First-principles data

- single Mo atom adsorbed on Ru(0001): r²SCAN+rVV10 (remark: this method missed its lab check on barriers) lowest hopping diffusion barrier 0.600 eV
- isolated Ru adatom on Cu(100) with 25% Co in the top layer: GGA-PBEsol (remark: not checked against measurements; a lower route may have been missed; the added element's arrangement is assumed) lowest hopping diffusion barrier 1.558 eV, barrier for replacement of a surface-layer atom by the adatom (exchange process) 0.610 eV